Computed values

Formula & Symmetry & Functional & Result \\
\hline
LaRuIrAsP & C222$_{1}$, No. 20 & PET-MAD-S 1.6 (machine-learned potential) & ΔE$_{f}$ -1.0 eV/atom \\
In$_{4}$CdS$_{3}$ & P2/c, No. 13 & MGGAC & average DOS within approximately ±0.4 eV of the Fermi level 0.264 states/eV per atom \\